Computed values

Task: estimate the vdW-DF3-opt2 result for Ti2Co2Ag (P4/mbm).
Answer: density of states N(E) averaged over approximately E$_F$ ± 0.2 eV 0.676 states/eV per atom

Task: estimate the DFT-r2SCAN result for cubic In$_4$LaCa (F$\bar{4}$3m).
Answer: density of states N(E) averaged over approximately E$_F$ ± 0.2 eV 0.647 states/eV per atom

Task: estimate the vdW-DF2 result for Pd2In3 (P-3m1) (-3% biaxial strain in the (10-10) plane, other dimensions held).
Answer: density of states N(E) averaged over approximately E$_F$ ± 0.2 eV 0.288 states/eV per atom

Q: What does v2-sregTM give for orthorhombic Zr$_2$HfN (Cmc2$_1$)?
A: The density of states N(E) averaged over approximately E$_F$ ± 0.2 eV is 0.653 states/eV per atom.

Q: What does OFR2 give for rhombohedral Co$_3$MoSi$_4$ (R3) (+1% biaxial strain in the (0001) plane, other dimensions held)?
A: The density of states N(E) averaged over approximately E$_F$ ± 0.2 eV is 0.749 states/eV per atom.

Q: What does optB88-vdW give for rhombohedral TaZrHfS$_6$ (R3) (on the lattice of HfZrTaSe6)?
A: The density of states N(E) averaged over approximately E$_F$ ± 0.2 eV is 0.613 states/eV per atom.

Task: estimate the DFT-r2SCAN result for tetragonal AlCu$_2$ (I4/mmm) (on the lattice of Ni2Al).
Answer: density of states N(E) averaged over approximately E$_F$ ± 0.2 eV 0.220 states/eV per atom, avg. Fermi velocity v$_F$ 11.65 10⁵ m/s, VRH shear modulus G 55.06 GPa, E$_{Hill}$ 151.1 GPa, single-crystal elastic constant C11 270.3 GPa and single-crystal elastic constant C12 190.1 GPa

Q: What does DFT (LDA) give for monoclinic ordered Zr$_{0.5}$Ti$_{0.5}$Se$_2$ (P2/m) (-2% biaxial strain in the (001) plane)?
A: The density of states N(E) averaged over approximately E$_F$ ± 0.2 eV is 0.244 states/eV per atom, the E(ε) − E(0) is 5.565 meV/atom and the average of the two in-plane principal stresses (tension taken as positive) is -2.102 GPa.

Task: estimate the LAK result for hexagonal Ni$_3$Hf$_3$Ge$_2$Si (P$\bar{6}$2m) (+3.6% biaxial strain in the (10-10) plane).
Answer: density of states N(E) averaged over approximately E$_F$ ± 0.2 eV 0.433 states/eV per atom

Task: estimate the DFT-HSE06 result for tetragonal InPd$_2$Ti (P4/mmm).
Answer: density of states N(E) averaged over approximately E$_F$ ± 0.2 eV 0.329 states/eV per atom, avg. Fermi velocity v$_F$ 5.132 10⁵ m/s, VRH shear modulus G 49.49 GPa, E$_{Hill}$ 132.9 GPa, single-crystal elastic constant C11 200.7 GPa and single-crystal elastic constant C12 130.3 GPa

Task: estimate the r²SCAN+SOC result for BaNiGa2 (Cmcm) (+3.38% shear strain between [001] and [010]).
Answer: density of states N(E) averaged over approximately E$_F$ ± 0.2 eV 0.564 states/eV per atom

Task: estimate the rev-vdW-DF2 result for monoclinic Mn$_2$TiS$_6$ (C2/m) (at 1 GPa).
Answer: density of states N(E) averaged over approximately E$_F$ ± 0.2 eV 0.357 states/eV per atom, spin polarization ratio near the Fermi energy -22.65 % and maximum site-projected spin moment 2.600 Bohr magnetons